Computed values

r2SCAN+U run on triclinic BiNiO3, at 300 kelvin finished: κph = 3.2 W/mK, lattice thermal conductivity without isotope scattering = 3.2 W/mK, lattice contribution to the thermal conductivity with 100 nm grains = 2.2 W/mK, phonon thermal diffusivity Dph = 1.1 mm²/s, volumetric heat capacity at constant volume = 2.86 MJ/(m³ K), mode-heat-capacity-weighted average anharmonic linewidth as a percentage of frequency = 2.8
r2SCAN meta-GGA run on hauerite (MnS2) (Pa-3, No. 205), at 300 kelvin finished: κph = 4.7 W/mK, lattice thermal conductivity without isotope scattering = 4.7 W/mK, lattice contribution to the thermal conductivity with 100 nm grains = 3.2 W/mK, phonon thermal diffusivity Dph = 2.3 mm²/s, volumetric heat capacity at constant volume = 2.02 MJ/(m³ K), mode-heat-capacity-weighted average anharmonic linewidth as a percentage of frequency = 2.1
r2SCAN+rVV10 run on Ba2CaIn2As4 (C2/m, No. 12), at 600 kelvin finished: κL along a = 0.68 W/mK, κ_lat (b axis) = 1.1 W/mK, κph ∥ c = 0.67 W/mK
r2SCAN meta-GGA run on Zn2Te3O8 (C2/c, No. 15), at 300 kelvin finished: κL along a = 2.0 W/mK, κ_lat (b axis) = 1.7 W/mK, κph ∥ c = 2.0 W/mK
r2SCAN meta-GGA run on KPtIO6 (P312), at 300 K finished: κL along a = 12 W/mK, κ_lat (b axis) = 12 W/mK, κph ∥ c = 1.1 W/mK
r2SCAN meta-GGA run on scheelite-type PrAsO4, at 600 kelvin finished: κph = 4.2 W/mK, lattice thermal conductivity without isotope scattering = 4.2 W/mK, lattice contribution to the thermal conductivity with 100 nm grains = 3.3 W/mK, phonon thermal diffusivity Dph = 1.4 mm²/s, volumetric heat capacity at constant volume = 2.91 MJ/(m³ K), mode-heat-capacity-weighted average anharmonic linewidth as a percentage of frequency = 2.6
r2SCAN meta-GGA run on Gd3FeAlS7 (P63), at 300 K finished: κph = 0.72 W/mK, lattice thermal conductivity without isotope scattering = 0.73 W/mK, lattice contribution to the thermal conductivity with 100 nm grains = 0.62 W/mK, phonon thermal diffusivity Dph = 0.40 mm²/s, volumetric heat capacity at constant volume = 1.80 MJ/(m³ K), mode-heat-capacity-weighted average anharmonic linewidth as a percentage of frequency = 7.0
r2SCAN+rVV10 run on Ca8Bi3Sb3 (C2), at 600 K (remark: metallic, and in good metals electrons carry most of the heat; the lattice part leaves out scattering by electrons, so may be too high) finished: κL along a = 0.58 W/mK, κ_lat (b axis) = 0.56 W/mK, κph ∥ c = 0.56 W/mK
r2SCAN meta-GGA run on Cu2InBS4 (I-4, No. 82), at 300 kelvin finished: κph = 4.3 W/mK, lattice thermal conductivity without isotope scattering = 4.3 W/mK, lattice contribution to the thermal conductivity with 100 nm grains = 2.4 W/mK, phonon thermal diffusivity Dph = 2.1 mm²/s, volumetric heat capacity at constant volume = 2.03 MJ/(m³ K), mode-heat-capacity-weighted average anharmonic linewidth as a percentage of frequency = 3.5
r2SCAN+rVV10 run on CsSmS2 (R-3m, No. 166), at 300 kelvin finished: κL along a = 4.0 W/mK, κ_lat (b axis) = 4.0 W/mK, κph ∥ c = 2.7 W/mK
r2SCAN+rVV10 run on ordered SrSe0.25S0.75 (P4/mmm, No. 123), at 600 kelvin finished: κL along a = 4.6 W/mK, κ_lat (b axis) = 4.6 W/mK, κph ∥ c = 3.4 W/mK
r2SCAN meta-GGA run on Al2SnO4F2 (Pnma, No. 62), at 600 kelvin finished: κph = 4.2 W/mK, lattice thermal conductivity without isotope scattering = 4.2 W/mK, lattice contribution to the thermal conductivity with 100 nm grains = 3.4 W/mK, phonon thermal diffusivity Dph = 1.3 mm²/s, volumetric heat capacity at constant volume = 3.35 MJ/(m³ K), mode-heat-capacity-weighted average anharmonic linewidth as a percentage of frequency = 2.7
r2SCAN meta-GGA run on La2Ta3O8S2 (Pnnm, No. 58), at 600 kelvin finished: κL along a = 2.5 W/mK, κ_lat (b axis) = 1.7 W/mK, κph ∥ c = 3.3 W/mK
r2SCAN+U run on CuFeAlO4 (P4_122, No. 91), at 600 kelvin finished: κph = 2.3 W/mK, lattice thermal conductivity without isotope scattering = 2.3 W/mK, lattice contribution to the thermal conductivity with 100 nm grains = 2.0 W/mK, phonon thermal diffusivity Dph = 0.61 mm²/s, volumetric heat capacity at constant volume = 3.85 MJ/(m³ K), mode-heat-capacity-weighted average anharmonic linewidth as a percentage of frequency = 7.2
r2SCAN+rVV10 run on SnPO3F (P2_1/c, No. 14), at 300 kelvin finished: κph = 1.4 W/mK, lattice thermal conductivity without isotope scattering = 1.4 W/mK, lattice contribution to the thermal conductivity with 100 nm grains = 1.1 W/mK, phonon thermal diffusivity Dph = 0.69 mm²/s, volumetric heat capacity at constant volume = 2.00 MJ/(m³ K), mode-heat-capacity-weighted average anharmonic linewidth as a percentage of frequency = 2.8
r2SCAN meta-GGA run on LaPN2 (C2/c, No. 15), at 600 kelvin finished: κL along a = 2.4 W/mK, κ_lat (b axis) = 1.9 W/mK, κph ∥ c = 2.7 W/mK